First-principles data

compound; space group; case; theory; dNN(F–Mg) at q = +1 [Å]; off-center displacement of F (charge state +1) [Å]; dNN(F–Mg) at q = -1 [Å]; off-center displacement of F (charge state -1) [Å]
cubic ordered Mg0.75Cd0.25Te; P-43m, No. 215; F_Te center, an ordered alloy; DD-RSH-CAM; 1.90; 1.11; 1.89; 1.52